Calculated properties

According to DFT-PBEsol, La substituting for Ba in BaPt2Zn2 (I4/mmm) (1 in 5) has a density of states N(E) averaged over approximately EF ± 0.4 eV of 0.402 states/eV per atom.
At the DFT (LDA) level, a neutral nitrogen interstitial in monoclinic TaPt4 (C2/m) (30 atoms per supercell) shows a density of states N(E) averaged over approximately EF ± 0.4 eV of 0.851 states/eV per atom.
According to r2SCAN+SOC, Ti substituting for Zr in Zr (Fm-3m) (1 in 27) has a density of states N(E) averaged over approximately EF ± 0.4 eV of 1.410 states/eV per atom.
According to TM, a neutral oxygen vacancy (site 2 of 2) in monoclinic RuAgO4 (C2/c) (24 atoms per supercell) has a density of states N(E) averaged over approximately EF ± 0.4 eV of 0.540 states/eV per atom.
At the DFT (LDA) level, a substitutional palladium impurity at the yttrium site (8-fold site) in Mn5Si3-type Y5Si3 (dopant: Pd, 5%) shows a density of states N(E) averaged over approximately EF ± 0.4 eV of 0.680 states/eV per atom.
According to r2SCAN+rVV10, triclinic Ta6Re6S23Cl (P1) has a density of states N(E) averaged over approximately EF ± 0.4 eV of 0.239 states/eV per atom.
At the HSE06+D3(BJ) level, monoclinic ZrMoS2Te2 (Cm) shows a density of states N(E) averaged over approximately EF ± 0.4 eV of 0.380 states/eV per atom.
According to r2SCAN+D3(BJ), a neutral Al-on-I antisite (next to 5 La) in La3Al2I2 (P-1) (28-atom cell) has a density of states N(E) averaged over approximately EF ± 0.4 eV of 0.659 states/eV per atom.
At the DFT-PBEsol level, trigonal BaSr3Ir2O9 (P-3m1) shows a density of states N(E) averaged over approximately EF ± 0.4 eV of 0.464 states/eV per atom, a spin polarisation of the electronic states near the Fermi level of -13.31 % and a largest single-site spin moment (m_max) of 1.088 Bohr magnetons.
At the DFT-HSE06 level, Co substituting for Ru in L12 NbRu3 (Pm-3m) (4.17% Co) shows a density of states N(E) averaged over approximately EF ± 0.4 eV of 0.829 states/eV per atom.
According to DFT-r2SCAN, neutral antisite niobium on the nickel sublattice (site 1 of 2) in hexagonal NbNi2 (P63/mmc) (36 atoms per supercell) has a density of states N(E) averaged over approximately EF ± 0.4 eV of 1.208 states/eV per atom.
At the WC level, a substitutional scandium impurity at the barium site in tetragonal Ba2Nb5O9 (P4/mmm) (site fraction 1/4) shows a density of states N(E) averaged over approximately EF ± 0.4 eV of 0.237 states/eV per atom.
At the WC level, orthorhombic TiV3O8 (Immm) shows a density of states N(E) averaged over approximately EF ± 0.4 eV of 0.488 states/eV per atom, a spin polarisation of the electronic states near the Fermi level of 88.66 % and a largest single-site spin moment (m_max) of 0.975 Bohr magnetons.
According to DFT-r2SCAN, a neutral iron vacancy in cubic WFe4Zn (F-43m) (24 atoms per supercell) has a density of states N(E) averaged over approximately EF ± 0.4 eV of 0.656 states/eV per atom, a spin polarisation of the electronic states near the Fermi level of -5.26 %, a net spin magnetic moment per cell of 29.4 Bohr magnetons and a largest single-site spin moment (m_max) of 2.559 Bohr magnetons.
According to DFT-PBEsol, trigonal PtPbAsO6 (P312) has a density of states N(E) averaged over approximately EF ± 0.4 eV of 0.397 states/eV per atom.
At the DFT-r2SCAN level, rhombohedral Co5Te6 (R-3) shows a density of states N(E) averaged over approximately EF ± 0.4 eV of 0.705 states/eV per atom.
According to DFT-r2SCAN, orthorhombic YNiAlGa (Cmc21) has a density of states N(E) averaged over approximately EF ± 0.4 eV of 0.397 states/eV per atom, a Voigt–Reuss–Hill shear modulus of 59.58 GPa, a modulus of elasticity (Hill average) of 148.7 GPa, an E_mix (ref. YNiGa2 and YNiAl2, both Cmcm) of -0.600 meV per atom, a Poisson's ratio (Voigt–Reuss–Hill average) of 0.247 and a longitudinal sound velocity vl (polycrystalline) of 5.523 km/s.
At the DFT-HSE06 level, a neutral Ag vacancy in Ba4Ag2Ga (R-3m) (28-atom cell) shows a density of states N(E) averaged over approximately EF ± 0.4 eV of 0.678 states/eV per atom.
At the DFT-PBEsol level, neutral antisite rhodium on the molybdenum sublattice (site 1 of 2) in orthorhombic Mo2IrRh (Pmm2) (32 atoms per supercell) shows a density of states N(E) averaged over approximately EF ± 0.4 eV of 0.711 states/eV per atom.
At the DFT-HSE06 level, P substituting for B in Fe7B3 (P63mc) (1 in 12) shows a density of states N(E) averaged over approximately EF ± 0.4 eV of 0.252 states/eV per atom, a spin polarisation of the electronic states near the Fermi level of -35.78 %, a net spin magnetic moment per cell of 68.47 Bohr magnetons and a largest single-site spin moment (m_max) of 2.806 Bohr magnetons.
At the DFT-HSE06 level, MnIr2Al3 (P4/mmm) shows a density of states N(E) averaged over approximately EF ± 0.4 eV of 0.244 states/eV per atom, a spin polarisation of the electronic states near the Fermi level of -53.07 % and a largest single-site spin moment (m_max) of 3.679 Bohr magnetons.
At the HSEsol level, AuCu4Sn3 (Pmm2) shows a density of states N(E) averaged over approximately EF ± 0.4 eV of 0.345 states/eV per atom.
According to DFT-HSE06, a neutral nickel vacancy (site 2 of 3) in orthorhombic FePt3Ni2 (Cmmm) (36 atoms per supercell) (remark: doubtful: the cells may be in different spin or electronic states, so their differences needn't come from the stated change) has a density of states N(E) averaged over approximately EF ± 0.4 eV of 0.315 states/eV per atom, a spin polarisation of the electronic states near the Fermi level of -30.38 %, a net spin magnetic moment per cell of 41.04 Bohr magnetons and a largest single-site spin moment (m_max) of 3.686 Bohr magnetons.
At the rev-vdW-DF2 level, triclinic HfTa2Pt2S10 (P-1) shows a density of states N(E) averaged over approximately EF ± 0.4 eV of 0.290 states/eV per atom.
According to DFT-r2SCAN, orthorhombic Rh2PtCuAl8 (C222) has a density of states N(E) averaged over approximately EF ± 0.4 eV of 0.373 states/eV per atom.
According to DFT-HSE06, Hf substituting for Ta in Ta2V3Rh (P63/mmc) (1 in 12) has a density of states N(E) averaged over approximately EF ± 0.4 eV of 0.635 states/eV per atom.
At the BLYP level, Ir2HgO6 (P-31m) shows a density of states N(E) averaged over approximately EF ± 0.4 eV of 0.736 states/eV per atom, a spin polarisation of the electronic states near the Fermi level of 0.70 % and a largest single-site spin moment (m_max) of 0.228 Bohr magnetons.
According to r2SCAN+D3(BJ), a neutral niobium self-interstitial in trigonal potassium hexachloroniobate(IV) (P-3m1) (27 atoms per supercell) has a density of states N(E) averaged over approximately EF ± 0.4 eV of 0.562 states/eV per atom.
At the r2SCAN+D3(BJ)-ATM level, a neutral tin vacancy in orthorhombic Pd5CuSn2 (Pbam) (32 atoms per supercell) shows a density of states N(E) averaged over approximately EF ± 0.4 eV of 0.262 states/eV per atom.
According to r2SCAN+SOC, a substitutional phosphorus impurity at the nitrogen site (3-fold site) in hexagonal BaHf3N4 (P63/mmc) (site fraction 1/24) has a density of states N(E) averaged over approximately EF ± 0.4 eV of 0.262 states/eV per atom.
At the DFT-PBEsol level, Sr4Ti4O11 (Pmm2) shows a density of states N(E) averaged over approximately EF ± 0.4 eV of 0.285 states/eV per atom, a spin polarisation of the electronic states near the Fermi level of 7.47 % and a largest single-site spin moment (m_max) of 0.174 Bohr magnetons.
According to DFT-r2SCAN, a neutral carbon interstitial in hexagonal SrAgSi (P63/mmc) (24 atoms per supercell) has a density of states N(E) averaged over approximately EF ± 0.4 eV of 0.577 states/eV per atom.